At the HSE06 ΔSCF on r²SCAN geometries level, a Hf vacancy (VHf) in zircon-type hafnium silicate (charge -2, atom: Hf with 7 O at 1.96 to 2.22 Å, 3.6 Å from the defect) (remark: such values missed their lab check, which had only other elements; the frozen core may make Hf's shifts 10 to 20% too large) shows a Hf 4f core-electron binding energy shift (ΔCEBE) relative to the pristine lattice of -0.74 eV.
At the PBEsol ΔSCF on r²SCAN geometries level, Ni at an interstitial site (Ni_i) in baddeleyite-type hafnium oxide (charge +2, atom: Hf with 7 O at 2.04 to 2.20 Å, 3.0 Å from the defect) (remark: such values missed their lab check, which had only other elements; the frozen core may make Hf's shifts 10 to 20% too large) shows a Hf 4f core-electron binding energy shift (ΔCEBE) relative to the pristine lattice of 0.58 eV.
According to HSE06 ΔSCF, a Hf atom (bonded to 6 O at 1.93 to 2.79 Å; 2.5 Å from the defect's centre; 1.1 Å into the amorphous HfO2 from the interface) at an O vacancy (charge +2; 1.0 Å into the amorphous Al2O3 from the interface) in a stack of amorphous HfO2 film on amorphous Al2O3 (remark: atoms' shifts narrowly missed their lab check; one small model of the interface; includes a wider rearrangement of the stack; the frozen core made Hf's shifts 21% too large in test molecules) has a Hf 4f core-level shift relative to the same atom in the defect-free structure of 0.39 eV.
According to PBEsol ΔSCF on HSE06+D3(BJ) geometries, a Hf atom (bonded to 5 O at 1.96 to 2.11 Å; 3.3 Å from the defect's centre; 2.1 Å into the amorphous HfO2 from the interface) at an O dangling bond (backed by one Hf) (charge +1; 2.4 Å into the amorphous HfO2 from the interface) in a stack of amorphous HfO2 on monolayer MoS2 (remark: atoms' shifts narrowly missed their lab check; one small model of the interface; atoms move off their sites; the frozen core made Hf's shifts 21% too large in test molecules) has a Hf 4f core-level shift relative to the same atom in the defect-free structure of 0.03 eV, a contribution of initial-state effects to the hafnium 4f XPS shift compared with the same atom without the defect of 0.04 eV and a screening part of the defect-induced Hf 4f core-level shift (same atom, with vs. without the defect) of -0.01 eV.
According to PBEsol ΔSCF on HSE06 geometries, a Hf atom (bonded to 5 O at 1.93 to 2.25 Å; 2.4 Å from the defect's centre; 0.5 Å into the amorphous HfO2 from the interface) at an O vacancy with added 2 H (charge +4; 1.2 Å into the amorphous InGaZn4O7 from the interface) in a stack of amorphous HfO2 film on amorphous InGaZn4O7 (remark: atoms' shifts narrowly missed their lab check; one small model of the interface; includes a wider rearrangement of the stack; the passivant doesn't stay bonded at the defect; the frozen core made Hf's shifts 21% too large in test molecules) has a Hf 4f BE shift (reference: mean peak position inside the amorphous HfO2, defect absent) of 0.65 eV, an initial-state component of the Hf 4f binding-energy shift, referenced to the average peak position inside the pristine a-HfO2 of 0.69 eV and a final-state relaxation component of the hafnium 4f photoemission shift from the average line inside the amorphous HfO2 before the defect is introduced of -0.04 eV.
According to PBEsol ΔSCF on r²SCAN geometries, a Hf atom (bonded to 7 O at 2.02 to 2.32 Å; 3.1 Å from the defect's centre; 3.1 Å into the amorphous HfO2 from the electrode's outer plane) at Al on N's site (0.7 Å outside the electrode's outer plane) in a stack of TiN(001)/a-HfO2/TiN(001) MIM structure with 5.2 added oxygen atoms per nm² (remark: atoms' shifts narrowly missed their lab check; one small model of the interface; the stack has a lower, rebuilt form; includes a wider rearrangement of the stack; atoms move off their sites; the frozen core made Hf's shifts 21% too large in test molecules) has a Hf 4f core-level shift relative to the same atom in the defect-free structure of -0.09 eV, a contribution of initial-state effects to the hafnium 4f XPS shift compared with the same atom without the defect of -0.11 eV and a screening part of the defect-induced Hf 4f core-level shift (same atom, with vs. without the defect) of 0.02 eV.
According to r²SCAN ΔSCF, a Hf atom (bonded to 6 O at 2.01 to 2.15 Å; 3.1 Å into the orthorhombic Hf0.5Zr0.5O2 from the electrode's outer plane that the polarization points away from) in a stack of o-phase Hf0.5Zr0.5O2 with W(001) top and bottom electrodes and 6.0 added O per nm² (remark: atoms' shifts narrowly missed their lab check; one small model of the interface; the stack has a lower, rebuilt form; the shift's zero is unsure by a few tenths of an eV; the frozen core made Hf's shifts 21% too large in test molecules) has a Hf 4f BE shift (vs. mean line in orthorhombic Hf0.5Zr0.5O2, 3–5.5 Å from the metal) of -0.10 eV.
According to HSE06 ΔSCF, a Hf atom (bonded to 5 O at 1.93 to 2.21 Å; 0.5 Å into the amorphous SiO2 from the SiO2/HfO2 interface nearest the channel's upper face) in a stack of Al-doped HfO2/SiO2 on Si(001) (remark: atoms' shifts narrowly missed their lab check; one small model of the interface; a final state kept from drawing electrons into an empty level; the frozen core made Hf's shifts 21% too large in test molecules; includes this model's interface dipole) has a Hf 4f core-electron binding energy shift (ΔCEBE), with the a-HfO2 interior average set to zero of -0.56 eV.
According to PBEsol ΔSCF on r²SCAN geometries, the vacancy–H complex (V_Zr–H_i) in HZO (HfZrO4) in Pc (polar orthorhombic phase, Hf and Zr in alternate (001) planes, charge -3, atom: Hf with 7 O at 1.99 to 2.29 Å, 3.4 Å from the defect) (remark: such values missed their lab check, which had only other elements; the frozen core may make Hf's shifts 10 to 20% too large) has a Hf 4f core-electron binding energy shift (ΔCEBE) relative to the pristine lattice of -0.70 eV.
According to HSE06 ΔSCF, a Hf atom (bonded to 7 O at 2.03 to 2.28 Å; 6.4 Å into the orthorhombic Hf0.5Zr0.5O2 from the interface) in a stack of orthorhombic Hf0.5Zr0.5O2(100) slab supported on non-crystalline Al2O3 (remark: atoms' shifts narrowly missed their lab check; one small model of the interface; the alloy is an ordered stand-in; the frozen core made Hf's shifts 21% too large in test molecules) has a Hf 4f core-level shift relative to the mean binding energy inside orthorhombic Hf0.5Zr0.5O2 of 0.03 eV.
According to HSE06 ΔSCF, a Hf atom (bonded to 8 O at 2.10 to 2.38 Å; 5.0 Å into the amorphous HfO2 from the interface) in a stack of HfO2 on Ge(001) (remark: atoms' shifts narrowly missed their lab check; one small model of the interface; the frozen core made Hf's shifts 21% too large in test molecules) has a Hf 4f core-electron binding energy shift (ΔCEBE), with the a-HfO2 interior average set to zero of 0.35 eV.
According to HSE06 ΔSCF, a Hf atom (bonded to 7 O at 2.00 to 2.56 Å; 2.0 Å into the amorphous Hf0.5Zr0.5O2 from the SiO2/Hf0.5Zr0.5O2 interface nearest the channel's lower face) in a stack of (001) silicon with Hf0.5Zr0.5O2 over an interlayer of SiO2 (remark: atoms' shifts narrowly missed their lab check; one small model of the interface; a final state kept from drawing electrons into an empty level; the frozen core made Hf's shifts 21% too large in test molecules) has a Hf 4f core-electron binding energy shift (ΔCEBE), with the a-Hf0.5Zr0.5O2 interior average set to zero of -0.09 eV.
According to HSE06 ΔSCF on r²SCAN geometries, F on O's site next to Hf on Si's site in α-quartz SiO2 in P3221 (charge -1, atom: Hf with 3 O at 1.95 to 2.00 Å and 1 F at 1.97 Å, part of the defect) (remark: such values missed their lab check, which had only other elements; the frozen core may make Hf's shifts 10 to 20% too large) has a Hf 4f binding energy minus that of hafnium substituting for silicon in charge state 0 of -1.56 eV.
According to r²SCAN ΔSCF on HSE06+D3(BJ) geometries, a Hf atom (bonded to 7 O at 2.03 to 2.30 Å; 2.3 Å into the amorphous HfO2 from the interface) in a stack of a-HfO2 on monolayer WS2 (remark: atoms' shifts narrowly missed their lab check; one small model of the interface; the frozen core made Hf's shifts 21% too large in test molecules) has a Hf 4f core-electron binding energy shift (ΔCEBE), with the a-HfO2 interior average set to zero of 0.08 eV.
According to HSE06 ΔSCF, a Hf atom (bonded to 6 O at 1.96 to 2.47 Å; 3.4 Å from the defect's centre; 1.0 Å into the amorphous HfO2 from the interface) at an O vacancy with added NH (charge +2; 1.3 Å into the amorphous In2O3 from the interface) in a stack of amorphous HfO2 film on amorphous In2O3 (remark: atoms' shifts narrowly missed their lab check; one small model of the interface; includes a wider rearrangement of the stack; the frozen core made Hf's shifts 21% too large in test molecules) has a Hf 4f BE shift (reference: mean peak position inside the amorphous HfO2, defect absent) of 0.16 eV.
At the HSE06 ΔSCF level, a Hf atom (bonded to 5 O at 1.95 to 2.15 Å and 1 F at 2.17 Å; bonded to the added F; 1.5 Å into the amorphous HfO2 from the interface) at an O vacancy with added F (charge +1; 0.6 Å into the amorphous In3GaZn2O8 from the interface) in a stack of amorphous HfO2 on amorphous In3GaZn2O8 (remark: atoms' shifts narrowly missed their lab check; one small model of the interface; includes a wider rearrangement of the stack; the frozen core made Hf's shifts 21% too large in test molecules) shows a Hf 4f BE shift (reference: mean peak position inside the amorphous HfO2, defect absent) of 0.14 eV.
At the HSE06 ΔSCF level, a Hf atom (bonded to 1 H at 1.98 Å and 7 O at 2.06 to 2.26 Å; bonded to the added H; 4.0 Å into the orthorhombic Hf0.5Zr0.5O2 from the interface) at interstitial H (charge -1; 4.1 Å into the orthorhombic Hf0.5Zr0.5O2 from the interface) in a stack of orthorhombic Hf0.5Zr0.5O2(100) slab supported on non-crystalline SiO2 (remark: atoms' shifts narrowly missed their lab check; one small model of the interface; the alloy is an ordered stand-in; the frozen core made Hf's shifts 21% too large in test molecules) shows a core-level Hf 4f binding-energy shift (relative to the mean line inside the orthorhombic Hf0.5Zr0.5O2 without the defect) of -0.48 eV.